hybrid DFT (HSE06) gives a Mo-for-Ga substitution in GaN (charge +1, spin 1, about C3v symmetry, nucleus: Ga with 4 N at 1.94 to 1.98 Å, 3.27 Å from the atom with the most spin, mean of 3 alike) (remark: the isotropic part lacks core polarization) a ⁶⁹Ga isotropic hyperfine coupling of 32.0 MHz and an axial hyperfine coupling constant b of ⁶⁹Ga (with A∥ = a + 2b) of 2.16 MHz.